Computed values

With MACE-MPA-0 (machine-learned potential), we obtain for In3Cu5O4 (space group C2) a V/N of 16.4 Å³/atom.
Calculations on monoclinic scandium indium aluminum nitride (Sc$_{2}$InAlN$_{4}$) (space group C2/m) (+1.6% uniaxial strain along [100]) with GGA-PBEsol (remark: without LO-TO splitting) yield an ω$_{max}$(Γ) of 645 cm⁻¹.